Within r²SCAN, a neutral W-on-Li antisite in Li2WF6 (P-31m) (27-atom cell) is found to have an average nearest-neighbor outward relaxation at the defect site of 0.067 Å and a largest displacement of a host atom of 0.262 Å. A neutral Y-on-Pt antisite (5-fold site) in Y2Pt3CuGe4 (P-4m2) (30-atom cell) was studied in r²SCAN, where its average nearest-neighbor outward relaxation at the defect site equals 0.246 Å and its largest displacement of a host atom equals 0.796 Å. A neutral vacant Pd site in CaPd<sub>3</sub>S<sub>4</sub> (Pm-3n) (32-atom cell) was studied in r²SCAN, where its average nearest-neighbor outward relaxation at the defect site equals 0.024 Å and its largest displacement of a host atom equals 0.059 Å. A neutral vacant Cu site in Cu<sub>2</sub>Pd<sub>7</sub> (P-31m) (27-atom cell) was studied in r²SCAN, where its average nearest-neighbor outward relaxation at the defect site equals -0.011 Å and its largest displacement of a host atom equals 0.024 Å. A neutral In-on-Pd antisite defect in HfIn<sub>2</sub>Pd (P4/mmm) (32-atom cell) was studied in r²SCAN, where its average nearest-neighbor outward relaxation at the defect site equals 0.117 Å and its largest displacement of a host atom equals 0.118 Å. A neutral vacant Ga site in Ga<sub>3</sub>In<sub>3</sub>O<sub>12</sub>W (R3) (38-atom cell) was studied in HSE06, where its average nearest-neighbor outward relaxation at the defect site equals 0.288 Å and its largest displacement of a host atom equals 0.721 Å. Within r²SCAN, a neutral Cd vacancy (site 1 of 2) in Cd2Zn5Te7 (R3m) (42-atom cell) is found to have an average nearest-neighbor outward relaxation at the defect site of -0.293 Å and a largest displacement of a host atom of 0.329 Å. Within r²SCAN, a neutral Ru-on-Ta antisite defect (14-fold site) in Ru<sub>2</sub>Ta<sub>3</sub>W (P4/mmm) (24-atom cell) is found to have an average nearest-neighbor outward relaxation at the defect site of 0.003 Å and a largest displacement of a host atom of 0.251 Å. A neutral Ti-on-Co antisite defect (site 4 of 4) in Co<sub>8</sub>NbTa<sub>2</sub>Ti (Pmm2) (24-atom cell) was studied in r²SCAN (remark: doubtful), where its average nearest-neighbor outward relaxation at the defect site equals 0.030 Å and its largest displacement of a host atom equals 0.076 Å. A neutral vanadium-on-Se antisite defect (7-fold site) in SbSe<sub>8</sub>V<sub>4</sub> (I-4m2) (26-atom cell) was studied in PBEsol (remark: doubtful: a reported test of magnetic order or of stability may not show what is said of it), where its average nearest-neighbor outward relaxation at the defect site equals -0.303 Å and its largest displacement of a host atom equals 2.092 Å. A neutral vacant Ag site (site 3 of 3) in Ag<sub>5</sub>Al<sub>3</sub> (C2/m) (24-atom cell) was studied in r²SCAN, where its average nearest-neighbor outward relaxation at the defect site equals -0.043 Å and its largest displacement of a host atom equals 0.097 Å. A neutral Al vacancy in MgGa6Al (P4/mmm) (32-atom cell) was studied in r²SCAN, where its average nearest-neighbor outward relaxation at the defect site equals -0.083 Å and its largest displacement of a host atom equals 0.110 Å. A neutral vacant Pb site in AgCl<sub>6</sub>Cs<sub>2</sub>Pb (I4/m) (40-atom cell) was studied in r²SCAN, where its average nearest-neighbor outward relaxation at the defect site equals 0.220 Å and its largest displacement of a host atom equals 0.221 Å. A neutral vacant Ru site in Nb<sub>2</sub>RuSi<sub>2</sub> (C2/m) (30-atom cell) was studied in r²SCAN, where its average nearest-neighbor outward relaxation at the defect site equals -0.230 Å and its largest displacement of a host atom equals 0.240 Å. A neutral Ge vacancy (site 2 of 2) in PdCo7Si2Ge2 (Pm) (24-atom cell) was studied in r²SCAN, where its average nearest-neighbor outward relaxation at the defect site equals -0.084 Å and its largest displacement of a host atom equals 0.340 Å. Within r²SCAN, a neutral vacant Hf site in HfPdRhSn (F-43m) (32-atom cell) is found to have an average nearest-neighbor outward relaxation at the defect site of 0.121 Å and a largest displacement of a host atom of 0.163 Å. Within r²SCAN, a neutral vacant Zn site (next to 1 Ti, 6 Zn and 7 Zr) in TiZn<sub>6</sub>Zr<sub>5</sub> (Cmmm) (36-atom cell) (remark: doubtful: the result may have an error that comes from the set-up or the analysis) is found to have an average nearest-neighbor outward relaxation at the defect site of -0.040 Å. Within r²SCAN, a neutral vacant Y site (next to 3 As, 1 P and 2 Se) in As<sub>4</sub>PSe<sub>3</sub>Y<sub>8</sub> (R-3m) (32-atom cell) is found to have an average nearest-neighbor outward relaxation at the defect site of 0.016 Å and a largest displacement of a host atom of 0.095 Å. Within r²SCAN, a neutral vacant Cr site in CrNiPt<sub>6</sub> (P4/mmm) (32-atom cell) is found to have an average nearest-neighbor outward relaxation at the defect site of -0.019 Å and a largest displacement of a host atom of 0.021 Å. Within r²SCAN, a neutral vacant C site (next to 6 Nb) in C<sub>2</sub>NbTa (R-3m) (32-atom cell) is found to have an average nearest-neighbor outward relaxation at the defect site of 0.069 Å and a largest displacement of a host atom of 0.070 Å. A neutral vacant O site in Ba<sub>2</sub>O<sub>6</sub>SnTi (Fm-3m) (40-atom cell) was studied in r²SCAN, where its average nearest-neighbor outward relaxation at the defect site equals -0.040 Å and its largest displacement of a host atom equals 0.312 Å. Within r²SCAN, a neutral vacant Te site (site 2 of 2) in Bi<sub>3</sub>SiTe<sub>4</sub>Y<sub>8</sub> (R-3m) (32-atom cell) is found to have an average nearest-neighbor outward relaxation at the defect site of -0.068 Å and a largest displacement of a host atom of 0.088 Å. Within r²SCAN, a neutral Sc vacancy in Sc2Zn2Sn (P4/mbm) (30-atom cell) is found to have an average nearest-neighbor outward relaxation at the defect site of -0.014 Å and a largest displacement of a host atom of 0.087 Å. Within r²SCAN, a neutral vacant Cl site (2-fold site) in potassium magnesium trichloride (P4/mbm) (40-atom cell) is found to have an average nearest-neighbor outward relaxation at the defect site of -0.122 Å and a largest displacement of a host atom of 0.133 Å. Within r²SCAN, a neutral P vacancy (site 2 of 4) in GaAl4P4Sb (Cm) (30-atom cell) is found to have an average nearest-neighbor outward relaxation at the defect site of -0.179 Å and a largest displacement of a host atom of 0.335 Å. A neutral vacant Ti site (next to 4 C and 2 O) in C<sub>3</sub>OTi<sub>4</sub> (Cmmm) (32-atom cell) was studied in r²SCAN, where its average nearest-neighbor outward relaxation at the defect site equals 0.091 Å and its largest displacement of a host atom equals 0.135 Å. A neutral Ga-on-Bi antisite defect in BiGaO<sub>3</sub> (Cm) (30-atom cell) was studied in r²SCAN, where its average nearest-neighbor outward relaxation at the defect site equals -0.179 Å and its largest displacement of a host atom equals 0.681 Å. Within r2SCAN+D3(BJ), a neutral vacant S site in Ga<sub>2</sub>SSe (R-3m) (32-atom cell) is found to have an average nearest-neighbor outward relaxation at the defect site of -0.138 Å and a largest displacement of a host atom of 0.138 Å. A neutral Ta-on-Rh antisite in Ta3V3Rh2 (R32) (32-atom cell) was studied in r²SCAN, where its average nearest-neighbor outward relaxation at the defect site equals 0.014 Å and its largest displacement of a host atom equals 0.053 Å. Within r²SCAN, a neutral vacant Sc site (site 1 of 2) in N<sub>5</sub>Sc<sub>4</sub>Ti (I4/mmm) (50-atom cell) is found to have an average nearest-neighbor outward relaxation at the defect site of 0.146 Å and a largest displacement of a host atom of 0.191 Å. A neutral vacant As site (site 3 of 4) in Al<sub>3</sub>As<sub>4</sub>Ga<sub>4</sub>P<sub>3</sub> (R3m) (42-atom cell) was studied in r²SCAN, where its average nearest-neighbor outward relaxation at the defect site equals -0.241 Å and its largest displacement of a host atom equals 0.320 Å. Within r²SCAN, a neutral vacant Zn site in Au<sub>3</sub>Y<sub>4</sub>Zn (Pmm2) (32-atom cell) is found to have an average nearest-neighbor outward relaxation at the defect site of -0.007 Å and a largest displacement of a host atom of 0.056 Å.